BLYP gives the (110) surface of AlN (space group Fm-3m) (15.7 Å film) a CBM depth below vacuum of 2.95 eV. Experimentally, AlN (P63mc) has an electron affinity of 1.9 eV.